Computed values

IrAl$_2$O$_6$ (space group P4$_2$/mnm) by rMS-RPBEl → N(E) within ~0.4 eV of E$_F$ 0.398 states/eV per atom
Ca$_3$Ag$_2$Al$_9$ (space group C2/m), Hg dopant on an Al site (8-fold site), 1 in every 18 substituted by MS-PBEl → N(E) within ~0.4 eV of E$_F$ 0.249 states/eV per atom
PdAgZn$_2$ (space group Fm$\bar{3}$m) by SOGGA → N(E) within ~0.4 eV of E$_F$ 0.317 states/eV per atom
Ti$_3$AgS$_6$ (space group P$\bar{3}$1c) by DFT-LDA → N(E) within ~0.4 eV of E$_F$ 0.466 states/eV per atom
Ba8Sr3CaN4Bi4 (space group I4/mmm) by r2SCAN meta-GGA → ρ 5.956 g cm⁻³, average nearest-neighbour interatomic distance 2.896 Å, cell parameter a 11.07 Å, c 10.44 Å, mean bond length at the Sr site for 2-fold coordination 2.659 Å, mean bond length at the Ca site for 2-fold coordination 2.462 Å
Hf$_3$Zr$_9$O$_4$ (space group R32), F dopant on an O site (next to 3 Hf and 3 Zr), 1 in every 8 substituted by DFT (PBEsol) → substitution energy E$_{sub}$ 2.25 eV
Rb$_5$AuO$_2$Te (space group P4/mmm) by DFT (PBEsol) → conduction-band effective mass 0.92 m₀
CaTlSbCl$_6$ (space group P312), (11$\bar{2}$0) surface, thickness t = 14.0 Å by HSE06 hybrid DFT → ionization potential 7.18 eV
tetragonal SiS2 (space group I-42d), Ni substituting for Si, 1 in 8 by TASK → total spin magnetic moment of the cell 2 μB, largest local magnetic moment (spin contribution) 1.042 μB
TaMoB, (001)-oriented film, slab thickness of about 8 Å, indexed in the ordered cell, Mo atoms nearest the surface replaced with W by DFT (PBEsol) → E$_{vac}$ − E$_F$ 4.01 eV
CdCN$_2$ (space group R$\bar{3}$m), vanadium dopant on a Cd site, doped with 25% vanadium by HLE16 → total spin magnetic moment of the cell 3 μB, largest local magnetic moment (spin contribution) 2.900 μB
In$_2$Ga$_2$S$_3$Se$_3$ (space group R3) by r2SCAN meta-GGA → cell parameter a 6.558 Å, c 17.66 Å
MgTaN$_2$ (space group I4$_1$/amd) by MACE-MPA-0 (machine-learned potential) → ΔE$_f$ -1.16 eV atom⁻¹
mitrofanovite Pt3Te4 (space group R-3m), Re substituting for Pt (next to 3 Pt and 3 Te), 1 in 12 by r2SCAN meta-GGA → substitution energy E$_{sub}$ 2.41 eV
TlInZrBr6 (space group R3) by rev-vdW-DF2 → hole effective mass (harmonic mean over directions) 1.994 m₀, highest zone-center phonon frequency of the computed cell 218.4 cm-1, mixing energy relative to Tl$_2$ZrBr$_6$ and In$_2$ZrBr$_6$ in the R$\bar{3}$ structure 0.131 meV per atom
MgCdSSe (space group Pmc2$_1$), (010) surface, thickness t = 7.2 Å by DFT (PBEsol) → ionization potential 6.13 eV